Q: What does PBEsol give for tetragonal MoFeIn [I4mm, no. 107]?
A: The density is 9.679 g/cm³, the mean distance to the nearest neighbour is 2.570 Å, the lattice constant a is 2.954 Å, the lattice constant c is 10.48 Å and the mean distance from the In site to its 13 nearest neighbours is 2.917 Å.

Q: What does rev-vdW-DF2 give for trigonal ZrSiC<sub>2</sub> [P3m1, no. 156] (remark: doubtful: the gap is so narrow that the bands may be inverted)?
A: The electron effective mass is 0.57 m_e.